{"formula": "a shorted capacitor of wurtzite Al0.67Sc0.33N (0001) between Mo(110) electrodes", "case": "8 cation planes thick, ordered alloy with zigzag chains of the rarer cation, bcc Mo strained to fit the film, single domain, with 1/3 F added for each outermost cation at its top interface, polarized toward the top interface, at the interface that the polarization points away from", "xc": "r²SCAN+rVV10", "remark": "not checked against measurements", "2D density of Sc(film)···Mo(electrode) close contacts [per nm²]": 15.7, "d_min(Sc_film–Mo_electrode) [Å]": 2.75, "average Sc–Mo contact length (Sc in the film, Mo in the electrode) [Å]": 3.29}